monoclinic Rb2GeOSe2 (C2/m) by r2SCAN+SOC => valence spin splitting 0.00 meV, valence spin splitting coefficient α 0.00 eV Å, conduction spin splitting 0.00 meV, conduction spin splitting coefficient α 0.00 eV Å
trigonal Bi4SiSe7 (P-3m1) by r2SCAN+SOC => valence spin splitting 0.00 meV, valence spin splitting coefficient α 0.00 eV Å, conduction spin splitting 0.00 meV, conduction spin splitting coefficient α 0.00 eV Å
rhombohedral Mg2ZnMoO6 (R3) by r2SCAN+SOC => valence spin splitting 7 meV, conduction spin splitting 0.00 meV, conduction spin splitting coefficient α 0.08 eV Å
orthorhombic Rb2KCdCl5 (Immm) by r2SCAN+SOC => valence spin splitting 0.00 meV, valence spin splitting coefficient α 0.00 eV Å, conduction spin splitting 0.00 meV, conduction spin splitting coefficient α 0.00 eV Å
triclinic PdC10N2H8Cl4 (P-1) by r2SCAN+SOC => valence spin splitting 0.00 meV, valence spin splitting coefficient α 0.00 eV Å, conduction spin splitting 0.00 meV, conduction spin splitting coefficient α 0.00 eV Å
rhombohedral sodium hexafluoroarsenate by r2SCAN+SOC => valence spin splitting 0.00 meV, valence spin splitting coefficient α 0.00 eV Å, conduction spin splitting 0.00 meV, conduction spin splitting coefficient α 0.00 eV Å
monoclinic PbLa2Cl8 (C2/m) by r2SCAN+SOC => valence spin splitting 0.00 meV, valence spin splitting coefficient α 0.00 eV Å, conduction spin splitting 0.00 meV, conduction spin splitting coefficient α 0.00 eV Å
monoclinic RbZnPS4 (P21/m) by r2SCAN+SOC => valence spin splitting 0.00 meV, valence spin splitting coefficient α 0.00 eV Å, conduction spin splitting 0.00 meV, conduction spin splitting coefficient α 0.00 eV Å
monoclinic Cu2TiS3 (P21/m) by r2SCAN+SOC => valence spin splitting 0.00 meV, valence spin splitting coefficient α 0.00 eV Å, conduction spin splitting 0.00 meV, conduction spin splitting coefficient α 0.00 eV Å
CsBC4N4 (I41/a) by r2SCAN+SOC => valence spin splitting 0.00 meV, valence spin splitting coefficient α 0.00 eV Å, conduction spin splitting 0.00 meV, conduction spin splitting coefficient α 0.00 eV Å
monoclinic CsAuPSeS2 (C2/m) by r2SCAN+SOC => valence spin splitting 0.00 meV, valence spin splitting coefficient α 0.00 eV Å, conduction spin splitting 0.00 meV, conduction spin splitting coefficient α 0.00 eV Å
monoclinic copper antimony disulfide (C2/c) by r2SCAN+SOC => valence spin splitting 0.00 meV, valence spin splitting coefficient α 0.00 eV Å, conduction spin splitting 0.00 meV, conduction spin splitting coefficient α 0.00 eV Å
monoclinic Li2SrGeO2S2 (C2) by r2SCAN+SOC => valence spin splitting 14 meV, conduction spin splitting 0.00 meV
cubic Tl3VSe4 (I-43m) by r2SCAN+SOC => valence spin splitting 0.00 meV, conduction spin splitting 0.00 meV, conduction spin splitting coefficient α 0.06 eV Å
orthorhombic calcium peroxide (Immm) by r2SCAN+SOC => valence spin splitting 0.00 meV, valence spin splitting coefficient α 0.00 eV Å, conduction spin splitting 0.00 meV, conduction spin splitting coefficient α 0.00 eV Å
trigonal Cs3BiV2O8 (P-3m1) by r2SCAN+SOC => valence spin splitting 0.00 meV, valence spin splitting coefficient α 0.00 eV Å, conduction spin splitting 0.00 meV, conduction spin splitting coefficient α 0.00 eV Å
monoclinic zirconium disulfide (C2/m) by r2SCAN+SOC => valence spin splitting 0.00 meV, valence spin splitting coefficient α 0.00 eV Å, conduction spin splitting 0.00 meV, conduction spin splitting coefficient α 0.00 eV Å
monoclinic TlPa(BO3)2 (C2/c) by r2SCAN+SOC => valence spin splitting 0.00 meV, valence spin splitting coefficient α 0.00 eV Å, conduction spin splitting 0.00 meV, conduction spin splitting coefficient α 0.00 eV Å
rhombohedral Ti3Sb2(PO4)6 (R3) by r2SCAN+SOC => valence spin splitting 0.00 meV, conduction spin splitting 9 meV
tetragonal Cs2SnI2Br4 (I4/mmm) by r2SCAN+SOC => valence spin splitting 0.00 meV, valence spin splitting coefficient α 0.00 eV Å, conduction spin splitting 0.00 meV, conduction spin splitting coefficient α 0.00 eV Å
TlAg(BF4)2 (R-3) by r2SCAN+SOC => valence spin splitting 0.00 meV, valence spin splitting coefficient α 0.00 eV Å, conduction spin splitting 0.00 meV, conduction spin splitting coefficient α 0.00 eV Å
NbO2Cl (Pnma) by r2SCAN+SOC => valence spin splitting 0.00 meV, valence spin splitting coefficient α 0.00 eV Å, conduction spin splitting 0.00 meV, conduction spin splitting coefficient α 0.00 eV Å
monoclinic NaBaP3O6N3H3 (C2/m) by r2SCAN+SOC => valence spin splitting 0.00 meV, valence spin splitting coefficient α 0.00 eV Å, conduction spin splitting 0.00 meV, conduction spin splitting coefficient α 0.00 eV Å
RbNbCl6 (C2/c) by r2SCAN+SOC => valence spin splitting 0.00 meV, valence spin splitting coefficient α 0.00 eV Å, conduction spin splitting 0.00 meV, conduction spin splitting coefficient α 0.00 eV Å
Ba2BiVO6 (Cmc21) by r2SCAN+SOC => valence spin splitting 1 meV, conduction spin splitting 9 meV
monoclinic ordered Ca3As1.5P0.5 (P21/c) by r2SCAN+SOC => valence spin splitting 0.00 meV, valence spin splitting coefficient α 0.00 eV Å, conduction spin splitting 0.00 meV, conduction spin splitting coefficient α 0.00 eV Å
orthorhombic Ba4InSbO8 (Cmmm) by r2SCAN+SOC => valence spin splitting 0.00 meV, valence spin splitting coefficient α 0.00 eV Å, conduction spin splitting 0.00 meV, conduction spin splitting coefficient α 0.00 eV Å
monoclinic C10H11NO8Zn (P21) by r2SCAN+SOC => valence spin splitting 0.00 meV, conduction spin splitting 0.00 meV
BaAg2Te2 (P-1) by r2SCAN+SOC => valence spin splitting 0.00 meV, valence spin splitting coefficient α 0.00 eV Å, conduction spin splitting 0.00 meV, conduction spin splitting coefficient α 0.00 eV Å
monoclinic AgBi5Nb4O18 (Cm) by r2SCAN+SOC => valence spin splitting 48 meV, conduction spin splitting 110 meV, conduction spin splitting coefficient α 0.75 eV Å
triclinic Ca10AlTi8NbSi10O50 (P-1) by r2SCAN+SOC => valence spin splitting 0.00 meV, valence spin splitting coefficient α 0.00 eV Å, conduction spin splitting 0.00 meV, conduction spin splitting coefficient α 0.00 eV Å
triclinic C13H19Cl2NO (P-1) by r2SCAN+SOC => valence spin splitting 0.00 meV, valence spin splitting coefficient α 0.00 eV Å, conduction spin splitting 0.00 meV, conduction spin splitting coefficient α 0.00 eV Å